formula; symmetry; system; theory; remark; result; lab value
VSe2; Cmce; sheet, 1 layer; r2SCAN+D3(BJ); -; EA 5.24 eV; -
LiCa4B3N6; Im-3m; Sb substituting for Ca, 12.5% Sb; GGA-PBEsol; doubtful: a label or description may not fit the structure that was computed; average bond length at the dopant site (6 nearest neighbors) 2.562 Å; -
KNbO3; Pm; substitutional hafnium on the potassium site, substituted fraction x = 1/6; GGA-PBEsol; doubtful; "total spin magnetic moment of the cell 0.151 Bohr magnetons; maximum site-projected spin moment 0.017 Bohr magnetons"; -
CaPtSi(001) surface; P2_13; film 12.6 angstroms in thickness; r²SCAN; -; density of states within about 0.2 eV of the Fermi energy 0.448 states/eV per atom; -
CaCu4P2; P42/mnm; (001) surface, 5.6 Å film; BLYP; -; theoretical energy gap 0.00 eV; -
V12CuGe3; Pmmm; -; HISS; -; density of states within about 0.4 eV of the Fermi energy 0.756 states/eV per atom; -
MoPt7N16; P1; small pair separation; r2SCANh; -; "theoretical widest DOS gap near the Fermi level E_F 0.413 eV; theoretical occupied-unoccupied gap 0.413 eV; total spin magnetic moment of the cell 2 Bohr magnetons; maximum site-projected spin moment 0.665 Bohr magnetons"; -
In2GaAsSb2; I-4m2; -; r²SCAN; -; "length of lattice vector a 4.432 Å; c 18.83 Å"; -
MnPd4; I4/m; (001) surface, 7.8 Å film; DFT-LDA; not the ground state; net spin moment 0.95 μB/atom; -
Mg6Pd5Sn(010) surface; Immm; film 10.0 angstroms in thickness; HISS; -; density of states within about 0.2 eV of the Fermi energy 0.291 states/eV per atom; -
Fe3Pd13; Amm2; neutral vacancy on the palladium sublattice (site 5 of 7), palladium-rich, 32 atoms/cell; SevenNet-0 (machine-learned potential); -; defect formation energy 1.38 eV; -
LaYSbO2; I4mm; substitutional carbon on the oxygen site, substituted fraction x = 1/10; r2SCAN+D3(BJ)-ATM; -; substitution energy 9.23 eV; -
YNi4GaAl2(11-20) surface; R-3m; film 4.0 angstroms in thickness; GGA-PBEsol; -; workfunction 4.38 eV; -
La2TaN3O(100) surface; Immm; film 4.0 angstroms in thickness; HSE; -; theoretical energy gap 2.20 eV; -
full-Heusler MnCo2Si; -; -; HSE; -; "density of states within about 0.4 eV of the Fermi energy 0.285 states/eV per atom; degree of spin polarisation around E_F 23.07 %; maximum site-projected spin moment 3.475 Bohr magnetons"; ordered moment = 3.6 μB (L21, for Mn)
Ti10VSb5; C2; neutral vanadium-on-antimony antisite (next to 10 Ti), 32-atom host supercell, chemical potentials taken from the elemental phases; HSE; doubtful: it includes the strain energy of another functional's geometry; defect formation energy 2.47 eV; -
WRh; Pmma; -; r²SCAN; -; "length of lattice vector a 4.432 Å; b-axis lattice constant 2.746 Å; c 4.826 Å; density ρ 16.21 g/cm³; avg. NN distance r_NN 2.709 Å; minimum distance between any two atoms 2.709 Å"; -
Pd2Si; Fm-3m; Ga substituting for Si, 1 in 8; MS-B86bl; -; substitution energy 0.07 eV; -
GaAs(100) surface; P4_2/mnm; film 10.4 angstroms in thickness; r²SCAN; -; EA 3.99 eV; GaAs (F-43m): electron affinity = 4 eV (single crystal, (100) face, photoemission yield spectroscopy)
HfIrCoAl; I-4m2; -; SevenNet-0 (machine-learned potential); -; cell volume per atom 14.9 Å^3/atom; -
TaMo2Si6; C222; neutral Si vacancy (next to 2 Mo, 5 Si and 3 Ta), 36-atom cell; r²SCAN; -; density of states within about 0.4 eV of the Fermi energy 0.340 states/eV per atom; -
Y2Pd2In; P4/mbm; Li substituting for Pd, 1 in 12; r2SCAN+rVV10; -; substitution energy 1.70 eV; -
Ti3Pd4Ag; Pmma; -; r2SCAN+D3(BJ)-ATM; -; "density of states within about 0.4 eV of the Fermi energy 0.708 states/eV per atom; degree of spin polarisation around E_F 18.06 %; maximum site-projected spin moment 0.694 Bohr magnetons"; -
Zr4C2TeSe; P-6m2; -; r2SCAN+SOC; -; density of states within about 0.2 eV of the Fermi energy 0.215 states/eV per atom; -
Fr2NaAlCl6(110) surface; Fm-3m; film 14.6 angstroms in thickness; sX-LDA; -; EA 2.98 eV; -
Cu3AsS4; P-43m; substitutional nitrogen on the sulfur site, substituted fraction x = 1/16; HSE; -; density of states within about 0.4 eV of the Fermi energy 0.244 states/eV per atom; -
Ca2MgAu(110) surface; P4/mmm; film 10.2 angstroms in thickness; HSE; doubtful; density of states within about 0.2 eV of the Fermi energy 0.708 states/eV per atom; -
Sc4Pd2AgGa; R-3m; neutral Ag-on-Sc antisite (14-fold site), 32-atom cell, from the pure elements; GGA-PBEsol; -; defect formation energy 0.72 eV; -
MoFe4; I4/mmm; -; PBEsol+SOC; -; theoretical energy gap 0.00 eV; -
Al2AsBi(110) surface; I-42d; film 6.4 angstroms in thickness; HSE; -; ionization potential (IP) 5.09 eV; -
Pd4AuIn(100) surface; C2/m; film 12.6 angstroms in thickness; GGA-PBEsol; -; theoretical energy gap 0.00 eV; -
FeCo4; P-6m2; -; r²SCAN; doubtful: it includes the strain energy of another functional's geometry; ΔH_f 0.07 eV per atom; -